Calculated properties

* BiSbGe2O7 in #5: HSE mean distance from Bi to its 6 nearest neighbours 2.369 Å, mean distance from Sb to its 6 nearest neighbours 2.304 Å
* Bi2Si2O7 in C2/m: HSE mean distance from Bi to its 6 nearest neighbours 2.361 Å